First-principles data

LDA predicts that triclinic WOCl4 (P-1, #2) (remark: doubtful: it includes the strain energy of another functional's geometry) has a formation energy of -1.3 eV/atom. Measurements on WOCl4 (I4) find a formation enthalpy of -671.11 kJ/mol (single crystal, 298.15 K, solution calorimetry).

HSE06 gives tetragonal BeZnSnPbAs4 (I-4, #82) a formation energy of -0.2 eV/atom.

r2SCAN+D4 predicts that orthorhombic Cs2K2H3Br (Pmmm, #47) has a formation energy of -0.7 eV/atom.

r²SCAN predicts that tetragonal HfGeP (P4/nmm, #129) has a formation energy of -0.8 eV/atom.

r²SCAN predicts that LuOBr (P4/nmm) has a formation energy of -3.2 eV/atom.

optB86b-vdW gives orthorhombic IrCu2Al3 (Cmmm, #65) a formation energy of -0.5 eV/atom.

r²SCAN gives CsRb3Te4 (Pm) a formation energy of -1.0 eV/atom.

r2SCAN+SOC predicts that La6AsP3Se2 (C2) has a formation energy of -2.0 eV/atom.

rSCAN gives tetragonal HfIrCu2 (P4/mmm, #123) a formation energy of -0.3 eV/atom.

BEEF-vdW gives hexagonal NbSnS2Se2 (P-6m2, #187) a formation energy of -0.5 eV/atom.

PBEsol gives tetragonal CaCu2AlS4 (I-42m, #121) a formation energy of -1.0 eV/atom.

optB88-vdW gives rhombohedral Ta2W3Ti2 (R-3m, #166) (remark: doubtful: it includes the strain energy of another functional's geometry) a formation energy of 0.0 eV/atom.

r2SCAN+rVV10 gives RuSi2 (I4/mcm) a formation energy of -0.3 eV/atom. In experiments on RuSi2 (phase not stated), the formation enthalpy is -16 kcal/mol, or -0.231 eV/atom (298 K).

PET-OMat-S (machine-learned potential) gives monoclinic PbSiGe4 (Cc, #9) a formation energy of 0.1 eV/atom.

PBEsol predicts that chalcopyrite GaAlP2 has a formation energy of -0.5 eV/atom.

rSCAN gives cubic IrCu2Al (F-43m, #216) (remark: doubtful: it includes the strain energy of another functional's geometry) a formation energy of -0.3 eV/atom.